Computed values

Q: What does r2SCAN+rVV10//rev-vdW-DF2 give for Mo(PhEt) adsorbed on Mo(321) (PhEt: ethylbenzene) (remark: the same calculation in rev-vdW-DF2 missed its lab check)?
A: The formation energy (against Mo(s), CH4(g) and H2(g)) is 5.95 eV.

Q: What does r²SCAN give for O vacancy near the amorphous Al<sub>2</sub>O<sub>3</sub>/amorphous In<sub>3</sub>GaZn<sub>2</sub>O<sub>8</sub> interface (distance to interface 2 = 2.8 Å, in a-In<sub>3</sub>GaZn<sub>2</sub>O<sub>8</sub>, neighbors 1 × Ga, 1 × In, 1 × Zn, E<sub>F</sub> − E<sub>VBM</sub>(a-In<sub>3</sub>GaZn<sub>2</sub>O<sub>8</sub>) = 0, μ from the O<sub>2</sub> molecule) (remark: one site in one model; includes a wider rearrangement of the stack; not converged with the cell's size; a lower structure may be missing; not checked against measurements)?
A: The formation energy (charge +2) is 0.09 eV.

Task: estimate the CCSD(T)//ωB97X-D3(BJ) result for gaseous MoCpMe (name: (cyclopentadienyl)(methyl)molybdenum) (remark: not checked against measurements).
Answer: vertical ionization energy 6.44 eV, adiabatic ionization energy 6.24 eV, vertical electron affinity 0.61 eV, adiabatic electron affinity 0.67 eV and anion vertical detachment energy 0.91 eV

Q: What does ωB97M-V//PBE0-D3(BJ) give for the gas-phase reaction SiH2I2 + HF → SiH2FI + HI (remark: not checked against measurements; the barrier from the reactants' complex may be much higher)?
A: The activation enthalpy at 298 K (one step, from separated reactants) is 97.3 kJ/mol, the Gibbs energy of activation at 298 K and 1 bar (one step, from separated reactants) is 137 kJ/mol, the Gibbs energy of activation at 500 K and 1 bar (one step, from separated reactants) is 165 kJ/mol and the Gibbs energy of activation at 700 K and 1 bar (one step, from separated reactants) is 192 kJ/mol.

Q: What does a mean-field microkinetic model on r2SCAN+rVV10//rev-vdW-DF2 (worse than guessing on published processes) give for thermal ALD of CoSi2 on Si-terminated CoSi2(111) from CoCp(CO)2, then SiH4, then H2 (doses: 10 Pa for 2 s then 100 Pa for 10 s then 100 Pa for 10 s, with 5 s purges) (remark: this model missed its lab check; growth from the precursor alone may be false; the model has no sink for the precursor's carbon, so any that stays limits growth; no growth of CoSi2, with solid SiC favoured; that may be false, as this functional puts deposition too far uphill)?
A: The net Co growth per cycle (100 °C) is 0.00 atoms/nm² and the net Si growth per cycle (100 °C) is 0.00 atoms/nm².

Q: What does r2SCAN+rVV10 give for B-substituted wurtzite Al<sub>0.67</sub>Sc<sub>0.33</sub>N (8.33% cation-site substitution) ((0001) film, biaxial strain ε = +3%, one quasi-random cation arrangement in an Al<sub>28</sub>Sc<sub>16</sub>B<sub>4</sub>N<sub>48</sub> cell)?
A: The density is 3.324 g/cm³, the effective polar phonon frequency (perpendicular to c) is 576 cm-1 and the effective polar phonon frequency (along c) is 407 cm-1.

Task: estimate the r²SCAN result for Al on In's site next to interstitial H in bixbyite In2O3 in Ia-3 (charge +1, C1 symmetry, local vibrational mode: the highest of 4, mainly a stretch of O-H).
Answer: share of the mode's kinetic energy (on the defect's H) 0.94, share of the mode's kinetic energy (on an O 0.98 Å from the defect's H) 0.06 and angle of the motion from a ⟨111⟩ direction (for the defect's H) 11 degrees

Task: estimate the HSE result for substitutional Cu on the La site in hexagonal La<sub>2</sub>O<sub>3</sub> (ground-state structure at each charge state q) (remark: not checked against measurements).
Answer: relaxation volume (charge 0) -3.9 Å³, slope of the formation energy with tensile biaxial strain in the (001) plane (charge 0) -44 meV/%, slope of the formation energy with tensile strain under uniaxial stress along [100] (charge 0, minimum over orientations) -37 meV/% and slope of the formation energy with tensile strain under uniaxial stress along [100] (charge 0, maximum over orientations) 10 meV/%